First-principles data

Sc5TiIn6 (Immm) | r²SCAN | log moment slope with log volume: 0.56 | hydrostatic bulk modulus: 75.0 GPa